Calculated properties

We ran transition-state theory on r2SCAN+rVV10 on a single adatom of Ru at a step of type A (square microfacet) on Cu(111) (remark: this method missed its lab check on barriers; the adatom is metastable, as it's lower once it enters or rearranges the surface; the prefactor is assumed, and may be tenfold off) and found that its push-out rate per path for descending the step at 25 °C is 5.4e+09 s⁻¹, its push-out rate per path for descending the step at 100 °C is 1.7e+10 s⁻¹ and its push-out rate per path for descending the step at 250 °C is 6e+10 s⁻¹.

When a single Rh adatom at an A step (with a square microfacet), with Sn in every second site of its edge, of Rh(111) is calculated with transition-state theory on r2SCAN+rVV10 with PBEsol's prefactor (remark: this method missed its lab check on barriers; the slab's magnetism may be an artefact; the added element's arrangement is assumed; the prefactor is assumed, and may be tenfold off; only a scale, as the barrier is under 3 kT), the push-out rate per path for descending the step at 400 °C is 1.7e+11 s⁻¹.